DFT results

crystal & symmetry & system & method & result \\
\hline
Ga2PSb & P-4m2 & on the lattice of Ga2PAs & DFT (PBEsol) & mean nearest-neighbour distance 2.360 Å; ⟨d⟩ from the Sb site to its 4 NNs 2.499 Å \\
MgO & Fm-3m & +2% biaxial strain in the (110) plane, other dimensions held & DFT (PBEsol) & mean nearest-neighbour distance 2.126 Å; shortest Mg–X distance (X in the first shell) 2.126 Å; distance from magnesium to the furthest atom in its first coordination sphere 2.147 Å \\
Al$_{2}$O$_{7}$Rb$_{2}$Sb$_{2}$ & P-3m1 & constrained to the K$_{2}$Sb$_{2}$Al$_{2}$O$_{7}$ lattice & DFT (PBEsol) & mean nearest-neighbour distance 1.966 Å; ⟨d⟩ from the Rb site to its 9 NNs 2.971 Å \\
NiTa$_{3}$ & Pm-3m & constrained to the Mo$_{3}$Ni lattice & DFT (PBEsol) & mean nearest-neighbour distance 2.708 Å; ⟨d⟩ from the Ta site to its 12 NNs 2.708 Å \\
fluorite-type AuIn$_{2}$ & - & biaxially strained by -3% in the (001) plane, cell otherwise fixed & DFT (PBEsol) & mean nearest-neighbour distance 2.773 Å; shortest Au–X distance (X in the first shell) 2.773 Å; distance from gold to the furthest atom in its first coordination sphere 2.773 Å \\
CuRu & P-6m2 & constrained to the RuIr lattice & DFT (PBEsol) & mean nearest-neighbour distance 2.666 Å; ⟨d⟩ from the Cu site to its 12 NNs 2.687 Å \\
MgO$_{2}$Sn & R3m & constrained to the MgZnO$_{2}$ lattice & DFT (r2SCAN) & mean nearest-neighbour distance 1.935 Å; ⟨d⟩ from the Sn site to its 4 NNs 2.149 Å \\
Al$_{3}$CoNiPt & P4mm & constrained to the IrPtNiAl$_{3}$ lattice & DFT (PBEsol) & mean nearest-neighbour distance 2.544 Å; ⟨d⟩ from the Co site to its 14 NNs 2.699 Å \\
CaP$_{2}$Zn$_{2}$ & P-3m1 & under uniaxial strain of -3% in the [0001] direction, other dimensions fixed & DFT (PBEsol) & mean nearest-neighbour distance 2.494 Å; shortest P–X distance (X in the first shell) 2.403 Å; distance from phosphorus to the furthest atom in its first coordination sphere 2.463 Å \\
Al$_{2}$Au & Fm-3m & constrained to the PtAl$_{2}$ lattice & DFT (PBEsol) & mean nearest-neighbour distance 2.551 Å; ⟨d⟩ from the Au site to its 8 NNs 2.551 Å \\
GaP & - & biaxially strained by -2.25% in the (001) plane, cell otherwise fixed & DFT (PBEsol) & mean nearest-neighbour distance 2.318 Å; shortest Ga–X distance (X in the first shell) 2.318 Å; distance from gallium to the furthest atom in its first coordination sphere 2.318 Å \\
matlockite-type BrFPb & - & constrained to the BaFBr lattice & DFT (PBEsol) & mean nearest-neighbour distance 2.857 Å; ⟨d⟩ from the Pb site to its 4 NNs 2.608 Å \\
alpha-CTa$_{2}$ & - & under uniaxial strain of +3% in the [0001] direction, other dimensions fixed & DFT (PBEsol) & mean nearest-neighbour distance 2.192 Å; shortest Ta–X distance (X in the first shell) 2.192 Å; distance from tantalum to the furthest atom in its first coordination sphere 2.192 Å \\
CoSi & P2$_{1}$3 & constrained to the OsSi lattice & DFT (PBEsol) & mean nearest-neighbour distance 2.304 Å; ⟨d⟩ from the Co site to its 4 NNs 2.355 Å \\
AgIr$_{2}$Ti & P4/mmm & constrained to the TiAgAl$_{2}$ lattice & DFT (PBEsol) & mean nearest-neighbour distance 2.782 Å; ⟨d⟩ from the Ir site to its 12 NNs 2.814 Å \\
ordered Sn$_{0.125}$Si$_{0.875}$ & R3m & constrained to the GeSi$_{7}$ lattice & DFT (PBEsol) & mean nearest-neighbour distance 2.328 Å; ⟨d⟩ from the Sn site to its 4 NNs 2.480 Å \\